Crystal  Space group  Method  Remark  Result
α-strontium metatantalate  -  HSE06  -  formation enthalpy -3.13 eV per atom
Ca2Eu2Sb2O  I4/mmm, no. 139  r2SCAN+rVV10  the magnetic order is undecided  net magnetization 2.00 μB/atom